First-principles data

| compound | symmetry | system | method | me* [m0] |
|---|---|---|---|---|
| AlGa2PAs2 | Pm | +1% (001) biaxial strain | PBEsol | 0.16 |